compound & space group & case & functional & remark & result \\
\hline
BaLaCuSe$_{3}$ & Cmcm, no. 63 & - & r2SCAN+rVV10 & - & E$_{hull}$ 0.0 meV per atom; E$_{coh}$ 4.99 eV atom⁻¹; crystal density 5.80 g/cm^3 \\
TiGeO$_{4}$ & P2$_{1}$/c, no. 14 & - & DFT-r2SCAN & - & E$_{hull}$ 46 meV per atom; E$_{coh}$ 5.85 eV atom⁻¹; crystal density 5.18 g/cm^3 \\
IrGe & Pnma & - & DFT-r2SCAN & - & mean coefficient of linear thermal expansion at 100 K 5.7 ppm/°C; mean coefficient of linear thermal expansion at 200 K 7.9 ppm/°C; mean coefficient of linear thermal expansion at 300 K 8.5 ppm/°C; mean coefficient of linear thermal expansion at 400 K 8.7 ppm/°C; mean coefficient of linear thermal expansion at 500 K 8.8 ppm/°C; mean coefficient of linear thermal expansion at 700 K 8.9 ppm/°C \\
Zn2SnSiN4 & Pmn21 & - & DFT-r2SCAN & - & peak electromechanical coupling k² of the shear thickness mode 3.3 %; maximum clamped-film piezoelectric constant e$_{31}$,f 0.77 C/m2; maximum energy harvesting figure of merit 5.9 GPa \\
AgCuAl$_{2}$Te$_{4}$ & I-42m, no. 121 & - & r2SCAN with spin–orbit coupling & The undoped crystal's own electrons and holes change the coefficient by 10 μV/K or more up to 10¹⁸ per cm³ at 900 K, and the second set's often at heavier doping and lower temperature too. Those values hang on the gap, and on giving electrons and holes the same relaxation time. r2SCAN usually makes a gap too narrow. HSE06 gives these bands a gap of 1.30 eV & undoped Seebeck coefficient at 600 K in the density-of-states scattering model -642 uV/K; undoped Seebeck coefficient at 900 K in the density-of-states scattering model -437 uV/K \\
HfSeS & P21/m & at 300 K & r2SCAN+rVV10 & - & κ$_{L}$ along a in a single 100 nm grain 6.5 W/m·K; b-axis lattice thermal conductivity of a single 100 nm grain 7.3 W/m·K; c-axis lattice thermal conductivity of a single 100 nm grain 0.90 W/m·K \\
BiAuOS & C2/m, no. 12 & conduction electrons & HSE06 with spin–orbit coupling & - & maximum power factor divided by relaxation time at 300 K with a Seebeck coefficient magnitude of at least 100 μV/K 1.8 ×10¹⁰ W/(m K² s) \\
fluorite-type RaF$_{2}$ & - & at 300 K & DFT-r2SCAN & - & frequency at 50% cumulative lattice thermal conductivity for 100 nm grains 59 cm⁻¹; frequency at 90% cumulative lattice thermal conductivity for 100 nm grains 105 cm⁻¹ \\
Sr$_{4}$(CN$_{2}$)N$_{2}$ & Pnma, no. 62 & - & DFT-r2SCAN & - & root-mean-square displacement of nitrogen atoms along a at 298 K 0.113 Å; rms vibrational amplitude of N in the b direction at 298 K 0.134 Å; u$_{rms}$,∥c(N, 298 K) 0.140 Å \\
V2O3F & Cmcm & at 600 K & r2SCAN+U & - & κ$_{lat}$ 9.6 W/m·K; κ$_{L}$ (isotopically pure) 9.6 W/m·K; lattice thermal conductivity at a crystallite size of 100 nm 7.6 W/m·K; lattice thermal diffusivity 2.7 mm²/s; constant-volume volumetric heat capacity ρc_v 3.52 MJ/(m³ K); anharmonic linewidth/frequency (heat-capacity-weighted, %) 2.4 \\
La$_{2}$(HPO$_{3}$)$_{3}$·2H$_{2}$O & P-1, no. 2 & - & DFT-r2SCAN & - & root-mean-square displacement of lanthanum atoms along a at 298 K 0.099 Å; rms vibrational amplitude of La in the b direction at 298 K 0.093 Å; u$_{rms}$,∥c(La, 298 K) 0.091 Å; root-mean-square displacement of hydrogen atoms along a at 298 K 0.183 Å; rms vibrational amplitude of H in the b direction at 298 K 0.216 Å; u$_{rms}$,∥c(H, 298 K) 0.225 Å \\
Cs$_{4}$CaNi$_{3}$F$_{12}$ & R-3m, no. 166 & - & r2SCAN+U and HSE06 & - & clamped-ion dielectric permittivity ε(∞) 2.34; ε$_{ion}$ 4.07; index of refraction 1.53; optical birefringence 0.011; reflectance in the transparent region below the gap 0.044; electronic polarizability α$_{e}$ 24.7 Å³ per formula unit \\
MgFeP$_{2}$O$_{7}$ & P-1, no. 2 & - & r2SCAN+U & - & root-mean-square displacement of phosphorus atoms along a at 298 K 0.067 Å; rms vibrational amplitude of P in the b direction at 298 K 0.074 Å; u$_{rms}$,∥c(P, 298 K) 0.071 Å; root-mean-square displacement of oxygen atoms along a at 298 K 0.089 Å; rms vibrational amplitude of O in the b direction at 298 K 0.094 Å; u$_{rms}$,∥c(O, 298 K) 0.095 Å \\
AgSi$_{2}$BO$_{6}$ & C2/c, no. 15 & - & DFT-r2SCAN & - & B–O nearest-neighbor distance 1.45 Å; Si–O nearest-neighbor distance 1.61 Å; Ag–O nearest-neighbor distance 2.21 Å \\
Zn$_{2}$SiO$_{4}$ & I-42d, no. 122 & - & DFT-r2SCAN & - & C11 186 GPa; C12 131 GPa; C13 131 GPa; C33 193 GPa; C44 71.7 GPa; C66 51.3 GPa \\
CrVF$_{6}$ & R-3, no. 148 & - & r2SCAN+U & - & isochoric specific heat capacity (298 K) 0.737 J g⁻¹ K⁻¹ \\
InGaTe$_{3}$ & Cc, no. 9 & - & r2SCAN+rVV10 and r2SCAN & signs depend on the cell's orientation & piezoelectric matrix element e$_{11}$ (stress-charge form) -0.19 C/m2; piezoelectric matrix element e$_{12}$ (stress-charge form) 0.10 C/m2; piezoelectric matrix element e$_{13}$ (stress-charge form) 0.01 C/m2; piezoelectric matrix element e$_{15}$ (stress-charge form) -0.10 C/m2; piezoelectric matrix element e$_{24}$ (stress-charge form) 0.06 C/m2; piezoelectric matrix element e$_{26}$ (stress-charge form) 0.08 C/m2 \\
Ba$_{2}$CaAl$_{2}$P$_{4}$ & C2/m, no. 12 & at 300 K & r2SCAN+rVV10 & - & κ$_{lat}$ 3.8 W/m·K; κ$_{L}$ (isotopically pure) 3.9 W/m·K; lattice thermal conductivity at a crystallite size of 100 nm 2.6 W/m·K; lattice thermal diffusivity 2.5 mm²/s; constant-volume volumetric heat capacity ρc_v 1.51 MJ/(m³ K); anharmonic linewidth/frequency (heat-capacity-weighted, %) 1.3 \\
Mg$_{2}$ZnSe$_{2}$S & Cmc2$_{1}$, no. 36 & - & DFT-r2SCAN & - & maximum longitudinal piezoelectric coefficient e$_{33}$* 0.46 C/m2; largest longitudinal piezoelectric modulus d 8.3 pC/N; largest shear piezoelectric strain coefficient 10.8 pC/N; absolute value of the hydrostatic piezoelectric charge coefficient 0.6 pC/N; effective g$_{33}$ along the optimum direction 112 mV m/N; maximum k_t² 3.2 % \\
CuTaS$_{3}$ & Pnma, no. 62 & - & DFT-r2SCAN & - & static relative permittivity 20 \\
ordered Hg$_{0.75}$Zn$_{0.25}$S & P-43m, no. 215 & valence-band holes & HSE06 with spin–orbit coupling & - & thermoelectric power (TEP) at 300 K with doping of 1e+18 per cubic centimetre 600 uV/K; thermoelectric power (TEP) at 300 K with doping of 1e+19 per cubic centimetre 402 uV/K; thermoelectric power (TEP) at 300 K with doping of 1e+20 per cubic centimetre 210 uV/K; thermoelectric power (TEP) at 300 K with doping of 1e+21 per cubic centimetre 64 uV/K \\
ZrNbP & Pnma, no. 62 & - & DFT-r2SCAN & - & bulk resistivity at room temperature 37 μΩ-cm \\
AuS & C2/m, no. 12 & at 600 K & r2SCAN+rVV10 & - & κ$_{L}$ along a in a single 100 nm grain 0.70 W/m·K; b-axis lattice thermal conductivity of a single 100 nm grain 8.1 W/m·K; c-axis lattice thermal conductivity of a single 100 nm grain 0.76 W/m·K \\
ordered MoSe$_{0.5}$S$_{1.5}$ & P3m1, no. 156 & - & r2SCAN and r2SCAN+rVV10 & - & static relative permittivity 12 \\